[hybrid DFT (HSE06)] ordered Cd0.8Zn0.2Se (space group I-4), (001) plane strained biaxially by -1.2%: strain normal to the (001) plane = 1.601 %
[DFT (r2SCAN)] TiRuAl5 (space group P4/mmm), -3% biaxial strain in the (001) plane: strain normal to the (001) plane = 2.227 %